Simulation summary

## one Cr atom on a free-standing graphene membrane with a F-terminated nanopore made by removing one six-membered ring, with 6 rim atoms bearing one F each
HSE06+rVV10 on r²SCAN+rVV10 geometries results
remark: not checked against measurements; a trap on the path costs more to leave
trans-sheet penetration energy barrier measured from the as-landed position: 0.70 eV